DFT results

diamond cubic silicon (Fd3̄m), Va_Si–Va_Si pair, charge -1, spin 1/2, about Cs symmetry, nucleus: Si with 4 Si at 2.36 Å, 9.69 Å from the atom with the most spin / HSE06 (remark: the ground state is unsure; may not be the lowest state of this charge; may be spin-contaminated; not the lowest state that a search found) / net spin on the atom (in its Voronoi cell): -0.031 electrons / net s spin on the atom (in its PAW sphere): -0.003 electrons / net p spin on the atom (in its PAW sphere): -0.011 electrons / net d spin on the atom (in its PAW sphere): -0.001 electrons
4H-SiC (P63mc), interstitial O, 4H polytype, charge +1, spin 1/2, about Cs symmetry, nucleus: Si with 4 C at 1.86 to 1.89 Å, 4.41 Å from the atom with the most spin, mean of 2 alike / r2SCAN on HSE06 geometries / net spin on the atom (in its Voronoi cell): 0.008 electrons